optB86b-vdW on r2SCAN geometries predicts that Ir on Si's site in WSi2 [I4/mmm] (remark: not checked against measurements; may not be converged with the cell's size) has a dissolution energy of Ir with elemental bulk Ir and Si as reference states of 2.50 eV.
r2SCAN with HSE06 band edges predicts that carbon substituting for selenium in ordered ZnSe0.25S0.75 [P-43m] (alloy with ordered site occupancies) has a zero-phonon transition energy for hole capture by the q = -2 defect of 1.79 eV, a relaxation energy for hole capture in charge state -2 of 0.50 eV, a mean phonon energy of the q → q + 1 hole-capture transition with q = -2 of 31 meV, a lower bound on the HR factor for hole capture at charge -2 of 15.9, a classical barrier for nonradiative hole capture in charge state -2 of 0.84 eV and a spectral width of the emission at T = 300 K (h⁺ capture, initial q = -2) of 0.40 eV.